At the DFT-PBEsol level, the (100) surface of CaGa2SiN4 [I-42m] (7.4 Å film) shows an ionization energy of 5.35 eV.

According to rMS-RPBEl, Mn3Fe2Si3 [P63/mcm] has a density of states within about 0.4 eV of the Fermi energy of 0.526 states/eV per atom, a spin polarisation near the Fermi level of -37.36 % and a maximum local spin moment of 3.157 Bohr magnetons.

According to DFT-HSE06, a v_V[0] center (8-fold site) in NP3V5 [P6_3/mcm, no. 193] (36 atoms/cell) has a density of states within about 0.4 eV of the Fermi energy of 0.554 states/eV per atom.

At the DFT-PBEsol level, Ga5In3Sb9Ti [P1, no. 1] (close dopant pair) (remark: doubtful: the moment doesn't fit the electron count, so bands are partly filled on this k-mesh) shows a total spin magnetic moment of the cell of 1.805 Bohr magnetons and a maximum local spin moment of 0.755 Bohr magnetons.

According to DFT-PBEsol, the (110) surface of Pt5Zn4Zr [P4/mmm, no. 123] (d_slab = 6.1 Å) has a vacuum work function of 4.59 eV.

According to DFT-r2SCAN, the (100) surface of AuPd8Zn2 [C2/m, no. 12] (d_slab = 13.1 Å) has a vacuum work function of 4.75 eV.

According to r2SCAN+D4, Ca10N4Se3S [P1] (remark: doubtful) has a hole conductivity effective mass (directional harmonic mean) of 0.722 m_0.

According to DFT-PBEsol, AlFeMn2 [F-43m, no. 216] (remark: doubtful) has a density of states within about 0.4 eV of the Fermi energy of 1.030 states/eV per atom and a spin polarisation near the Fermi level of 76.56 %.